compound; space group; system; functional; remark; result
quartz (SiO2); #154; N_O center, charge +1, spin 1, about C1 symmetry, nucleus: O with 2 Si at 1.59 to 1.64 Å, 2.6 Å from the atom with the most spin; HSE06; HSE06, which gave the structure, may spread the hole too far; "¹⁷O isotropic hyperfine coupling constant -5.99 MHz; ¹⁷O axial hyperfine parameter b with A∥ = a + 2b -5.41 MHz; ¹⁷O quadrupole coupling constant -5.01 MHz; nuclear quadrupole coupling asymmetry η 0.09; atomic spin population (Voronoi partitioning) 0.062 electrons; s-orbital spin population in the atom's PAW sphere 0.002 electrons"
sapphire (Al2O3); -; N_O-C_O associate, charge +1, spin 1, about C1 symmetry, nucleus: O with 4 Al at 1.84 to 2.00 Å, 2.74 Å from the atom with the most spin; PBEsol on HSE06 geometries; the ground state is unsure; "¹⁷O isotropic hyperfine coupling constant -8.46 MHz; ¹⁷O axial hyperfine parameter b with A∥ = a + 2b -3.29 MHz; ¹⁷O quadrupole coupling constant 2.17 MHz; atomic spin population (Voronoi partitioning) 0.040 electrons"
monoclinic HfO2; P21/c; Mn on Hf's site, charge +1, spin 2, about C1 symmetry, nucleus: O with 3 Hf at 2.05 to 2.14 Å, 5.19 Å from the atom with the most spin; PBEsol on HSE06 geometries; the ground state is unsure; "¹⁷O isotropic hyperfine coupling constant -2.01 MHz; ¹⁷O axial hyperfine parameter b with A∥ = a + 2b -4.43 MHz; atomic spin population (Voronoi partitioning) 0.114 electrons"
ZnO; -; Vac_Zn-F_O associate, charge +1, spin 1, about Cs symmetry, nucleus: O with 3 Zn at 2.00 to 2.02 Å, with the most spin, mean of 2 alike; PBEsol on HSE06 geometries; -; "¹⁷O isotropic hyperfine coupling constant -8.38 MHz; ¹⁷O axial hyperfine parameter b with A∥ = a + 2b -27.5 MHz; ¹⁷O quadrupole coupling constant -2.73 MHz; atomic spin population (Voronoi partitioning) 0.414 electrons"